Simulation summary

Crystal, Symmetry, Case, Method, Remark, Result
MnFePdNi, No. 10, -, TM, not the ground state, DOS within ~0.2 eV of EF 0.735 states/eV per atom; mean Fermi speed 3.541 10⁵ m/s; spin polarisation of the electronic states near the Fermi level -54.12 %; highest spin moment of any atom 3.471 μ_B
BaIrGeO6, No. 149, +2% biaxial strain in the (0001) plane, r2SCAN, -, total magnetic moment per atom 0.33 μB per atom
Bi, No. 194, -, r2SCAN, doubtful: it includes the strain energy of another functional's geometry, relative total energy (Pnma phase taken as zero) 168.2 meV per atom
Hg3Zn2Te5, No. 166, -, PBEsol, -, calculated VBM–CBM gap 0.00 eV
CoNi3GeSi3, No. 146, -, PBEsol, -, stiffness matrix element C33 299.1 GPa; stiffness matrix element C44 66.67 GPa; νH 0.344; longitudinal sound velocity vl (polycrystalline) 6.372 km/s; aggregate shear-wave velocity VS 3.107 km/s; θD^el 463.3 K
Cu2Ge, No. 225, -, r2SCAN, -, DOS within ~0.2 eV of EF 0.367 states/eV per atom; mean Fermi speed 10.78 10⁵ m/s; G_Hill 24.44 GPa; E_VRH 68.38 GPa; stiffness matrix element C11 130.9 GPa; stiffness matrix element C12 103.6 GPa
KInBr3, No. 146, on the lattice of KInCl3, LDA, -, electron effective mass 0.31 m0
Ru4Co5, No. 139, -, PBEsol, -, stiffness matrix element C13 206.6 GPa; stiffness matrix element C33 446.4 GPa; stiffness matrix element C44 229.8 GPa; highest spin moment of any atom 0.379 μ_B; νH 0.247; longitudinal sound velocity vl (polycrystalline) 6.900 km/s
Hg2PoTe, No. 123, -, PBEsol, without LO-TO splitting, top zone-centre optical mode 115 cm-1
ScAg5, C2/m, -, PBEsol, -, calculated VBM–CBM gap 0.00 eV
Ta2MnFeIr2Al2, No. 115, -, LDA, without LO-TO splitting, top zone-centre optical mode 351 cm-1
La2GeCl2, No. 166, -, r2SCAN+D3(BJ), -, electron effective mass 0.42 m0